First-principles data

Formula	System	Functional	Remark	Result
(111)-oriented CoSi2 with a bare surface ending in the atomic planes Si, Co, Si	surface Co atom (bonded to 7 Si, and to I of the adsorbate; 0.5 Å below the adsorbate-free surface's top heavy atom; one of 3 alike) beside reacted SiI4 (split into I2Si (on Co and Si) and 2 × I (on Co and Si)), coverage 0.91 × 10¹⁴ cm⁻²	r²SCAN ΔSCF on r²SCAN+rVV10 geometries	its lab check passed, but had no case like this; other products may be lower	Co 2p3/2 core-level shift with respect to the substrate line -0.12 eV; initial-state part of BE(Co 2p3/2) − BE(substrate Co 2p3/2) 0.00 eV; final-state (screening) contribution to the Co 2p3/2 binding energy shift from the substrate line -0.12 eV
adsorbate-free W(110)	Co atom (bonded to 7 C, and to W of the surface) of intact adsorbed CoCp(CO)2, coverage 0.88 × 10¹⁴ cm⁻²	r²SCAN ΔSCF on r²SCAN+rVV10 geometries	not checked against measurements; at best metastable, as a reacted form is lower; less sure for a transition metal in a compound	core-level Co 2p3/2 binding-energy shift (relative to Co bonded to 7 C in gaseous CoCp(CO)2, after adding the adsorbate-free surface's work function) -2.29 eV; initial-state part of the Co 2p3/2 shift (relative to Co bonded to 7 C in gaseous CoCp(CO)2, after adding the adsorbate-free surface's work function) 1.02 eV; final-state (screening) part of the Co 2p3/2 shift (relative to Co bonded to 7 C in gaseous CoCp(CO)2, after adding the adsorbate-free surface's work function) -3.31 eV
adsorbate-free Co(0001)	surface Co atom (bonded to 9 Co, and to Ta of the adsorbate; 0.1 Å below the adsorbate-free surface's top heavy atom) beside intact adsorbed TaCl5, coverage 1.19 × 10¹⁴ cm⁻²	r²SCAN ΔSCF on r²SCAN+rVV10 geometries	its lab check passed, but had no case like this; about the mean of a spin-split line	Co 2p3/2 core-level shift with respect to the substrate line 0.07 eV; initial-state part of BE(Co 2p3/2) − BE(substrate Co 2p3/2) -0.06 eV; final-state (screening) contribution to the Co 2p3/2 binding energy shift from the substrate line 0.13 eV
adsorbate-free Mo(110)	Co atom (bonded to 3 C and N, and to 3 Mo of the surface) of intact adsorbed Co(CO)3(NO), coverage 0.89 × 10¹⁴ cm⁻²	PBEsol ΔSCF on r²SCAN+rVV10 geometries	not checked against measurements; less sure for a transition metal in a compound	Co 2p3/2 CLS after adding the surface's pre-adsorption work function (ref. Co bonded to N and 3 C in Co(CO)3(NO) gas) -3.68 eV